DFT results

Task: estimate the r2SCAN result for BrCl3Li4 (No. 215).
Answer: EST (hole) 1.00 eV and STH level depth 3.00 eV